Computed values

1. ilmenite-type ZnSiO3 in R-3, -2.25% uniaxial strain along [1-100]: rigid-ion Morse (force field) strain energy per atom 3.797 meV/atom, axial stress under uniaxial loading (tensile positive) -6.311 GPa
2. WSc$_5$YO$_{12}$ in P1, triclinic: DFT (PBEsol) (remark: without LO-TO splitting) maximum zone-center phonon frequency (no LO-TO splitting) 818 1/cm
3. MoZrC$_2$ in R3m, rhombohedral: r2SCAN meta-GGA density of states within about 0.2 eV of the Fermi energy 0.061 states/eV per atom
4. La3Pb2Ga in P-3m1: DFT-LDA ΔE$_f$ -0.56 eV atom⁻¹